AlAs₃Ga₄P₂ (R3m), (0001) plane strained biaxially by -1.5% by DFT-HSE06 => (0001) out-of-plane strain 0.687 %
Ga₃Ge₂O₁₄SbSr₃ (P321), (0001) plane strained biaxially by +3% by DFT-r2SCAN => (0001) out-of-plane strain -2.309 %